When MgPd3Ti2 (P4/mmm) is calculated with PBEsol, the density of states N(E) averaged over approximately EF ± 0.2 eV is 1.013 states/eV per atom, the G_Hill is 55.20 GPa, the polycrystalline Young's modulus (Hill) is 146.5 GPa, the elastic modulus C11 is 204.9 GPa, the elastic modulus C12 is 85.68 GPa and the elastic modulus C13 is 121.7 GPa.

When CaPt3Si6Sr2 (C2/m) is calculated with r²SCAN, the density of states N(E) averaged over approximately EF ± 0.4 eV is 0.283 states/eV per atom.